Calculated properties

Compound & Space group & System & Theory & Theoretical band gap E_g [eV] \\
\hline
PbCd3S3Se & R3m & P = 4 GPa & LAK & 1.62 \\
Sr2ZnWO6 & I4/m & - & DFT-HSE06 & 4.54 \\
TiIrCu4 & F-43m & +1.2% biaxial strain in the (001) plane & HISS & 0.00 \\
Na2SeS & P63mc & - & LMBJ & 2.20 \\